DFT results

ordered AgTe₀.₅S₀.₅ in C2
functional: r²SCAN
reflectance (λ = 450 nm): 41 %
reflectance (λ = 550 nm): 54 %
reflectance (λ = 633 nm): 55 %
reflectance (λ = 650 nm): 56 %

K₂SrCdP₂ in Pmc2₁
functional: r2SCAN+rVV10
nearest-neighbour Cd–P distance: 2.69 Å
nearest-neighbour Sr–P distance: 3.04 Å
nearest-neighbour K–P distance: 3.10 Å

Cs2KPmCl6 in P21/c
functional: r2SCAN+rVV10
electron effective mass: 3.60 m0

Ca₄GeI₄ in C2/m
functional: HSE06
computed smallest valence-to-conduction band separation at the same k-point: 1.20 eV
computed E_g (with SOC): 1.10 eV
computed direct gap E_g,dir with spin-orbit coupling included: 1.20 eV